DFT results

formula	space group	system	method	remark	result
TiPtAl2	P4/mmm	on the lattice of TiCuAl2	mBEEF	-	DOS within ~0.2 eV of E_F 0.461 states/eV per atom; average v_F 5.156 10⁵ m/s
Mg2ScNi3	#123	-	DFT-LDA	doubtful: it includes the strain energy of another functional's geometry	formation enthalpy -0.25 eV/atom
In2SnF4	#139	-	vdW-DF-cx	-	lowest optical-branch frequency at the BZ center (negative for an imaginary mode) 55.53 1/cm
NiAu4Cu2	I4/mmm	-	GGA-PBEsol	-	formation enthalpy 0.04 eV/atom
Nb2C	#164	uniaxially strained by -3.6% along [0001]	r²SCAN	-	mean ε_trans 0.829 %
InGaS2Se	#8	+1.5% isotropic strain within the (001) plane	MACE-MPA-0 (machine-learned potential)	-	mean atomic volume 27.0 A^3/atom
ScNaSSe	#160	-	r2SCANh	-	theoretical direct band gap 3.215 eV
BaAu2SiO3Se	#1	-	SevenNet-0 (machine-learned potential)	-	G_Hill 7.69 GPa; Hill-averaged Young's modulus 20.45 GPa; Poisson's ratio from the Hill-averaged bulk and shear moduli 0.329; longitudinal sound velocity v_l (polycrystalline) 2.110 km s⁻¹; S-wave velocity of the polycrystalline material 1.065 km s⁻¹; θ_D from elastic constants 128.8 K